When orthorhombic Au1 Cu1 Mn1 Pt1 (Pmmm) (at the lattice parameters of MnIrPtAu) is calculated with DFT-PBEsol, the magnetization M is 0.00 μB/atom.
When tetragonal Co1 Cu1 Si2 Sr2 (P-4m2) is calculated with hybrid DFT (HSE06), the magnetization M is 0.26 μB/atom.
When tetragonal Cu2 Sr1 Te2 (I4/mmm) (-1.2% strain applied along the [100] axis) is calculated with HSE12s+SOC, the calculated band gap is 1.06 eV.
When V3Cr2W7 (Immm) is calculated with DFT (r2SCAN), the E_f is -0.01 eV/atom.
We ran PET-OMAD-S (machine-learned potential) on SrCuH3 (Cmc21) (remark: without LO-TO splitting) and found that its highest phonon wavenumber at q = 0 (without LO–TO splitting) is 1555 1/cm.
When tetragonal Ga1 In3 Sb4 (P-4m2) is calculated with DFT-PBEsol, the E_f is -0.07 eV/atom.
We ran hybrid DFT (HSE06) on trigonal As4 Be2 Ca3 Cu2 (P-3m1) (remark: doubtful) and found that its calculated band gap is 0.41 eV.
We ran PET-OMAD-S (machine-learned potential) on tetragonal Al4 In1 Sb5 (I-4m2) (ε_biax = -2.4% in the (001) plane) and found that its strain energy E_s is 7.966 meV atom⁻¹ and its mean biaxial stress (tension positive) is -1.785 GPa.